{"formula": "Zr3TlC2S2(0001) slab", "sg": "R-3m", "xc": "r2SCAN meta-GGA", "workfunction [eV]": 3.03}
{"formula": "Cs2HfI4Br2(101) slab", "sg": "P42/mnm", "xc": "band alignment in G0W0 (on r²SCAN's bands)", "remark": "about 0.4 eV more on a face of like energy", "hole driving force for water oxidation (G0W0, pH 7) [eV]": 2.02}
{"formula": "CoGa5O9", "sg": "C2/m", "xc": "r2SCAN meta-GGA", "B0 [GPa]": 186}
{"formula": "Cs4Fe5Ge4Si3O24", "sg": "P-1", "xc": "r²SCAN+U", "heat of formation [eV/atom]": -2.13}